Q: What does rVV10+SOC give for trigonal TiVTaS₆ (titanium vanadium tantalum sulfide) (P3m1) (lattice fixed to that of TiSnTaS₆)?
A: The density of states within about 0.2 eV of the Fermi level is 0.524 states/eV per atom, the largest spin moment on one atom is 1.184 μB and the largest orbital moment on one atom, in size is 0.019 μB.

Task: estimate the HSE12s result for tetragonal ordered RuGe₀.₄Si₀.₆ (P4/mmm).
Answer: density of states within about 0.2 eV of the Fermi level 0.102 states/eV per atom

Q: What does r2SCAN give for orthorhombic intermetallic NbMo₂ (Cmcm) (under 4 GPa pressure)?
A: The density of states within about 0.2 eV of the Fermi level is 0.478 states/eV per atom.

Task: estimate the r2SCAN result for tetragonal intermetallic MgRhZn (I4mm).
Answer: density of states within about 0.2 eV of the Fermi level 0.248 states/eV per atom, mean Fermi velocity 7.921 10⁵ m/s, Drude plasma energy (mean over directions) 5.411 eV, Drude plasma energy (in the basal plane) 4.808 eV, Drude plasma energy (along c) 6.450 eV and resistivity times mean free path, ρλ (mean over directions) 13.92 10⁻¹⁶ Ω m²

Task: estimate the MS-B86bl result for hexagonal intermetallic Y₃PtAl₃Sn₂ (P6̄2m) (lattice fixed to that of Y₃CoAl₃Sn₂).
Answer: density of states within about 0.2 eV of the Fermi level 0.480 states/eV per atom

Task: estimate the PBEsol result for Pt2Si (Fm-3m).
Answer: density of states within about 0.2 eV of the Fermi level 0.565 states/eV per atom, mean Fermi velocity 5.036 10⁵ m/s, Drude plasma energy (mean over directions) 6.437 eV and resistivity times mean free path, ρλ (mean over directions) 9.239 10⁻¹⁶ Ω m²

Task: estimate the r2SCAN result for Pt7Sb (Fm-3m).
Answer: density of states within about 0.2 eV of the Fermi level 1.044 states/eV per atom

Task: estimate the r2SCAN+SOC result for monoclinic ZrMoTi₂Si₄ (zirconium molybdenum titanium silicide) (Pm).
Answer: density of states within about 0.2 eV of the Fermi level 0.540 states/eV per atom

Task: estimate the optB88-vdW+SOC result for cubic Ni₄N (tetranickel nitride) (Pm3̄m) (+2.4% equibiaxial strain in (001)).
Answer: density of states within about 0.2 eV of the Fermi level 1.661 states/eV per atom, largest spin moment on one atom 0.630 μB and largest orbital moment on one atom, in size 0.104 μB

Task: estimate the HSE06 result for hexagonal intermetallic Mg₃Pd₂Ag₃ (P6̄2m).
Answer: density of states within about 0.2 eV of the Fermi level 0.274 states/eV per atom

Q: What does LDA give for tetragonal intermetallic VPdGa₂ (P4/mmm)?
A: The density of states within about 0.2 eV of the Fermi level is 0.570 states/eV per atom and the mean Fermi velocity is 3.665 10⁵ m/s.

Task: estimate the HSE06 result for orthorhombic CoMn₃B₂ (cobalt manganese boride) (Fmm2).
Answer: density of states within about 0.2 eV of the Fermi level 0.162 states/eV per atom, spin polarisation near the Fermi level 40.86 % and largest spin moment on one atom 3.637 μB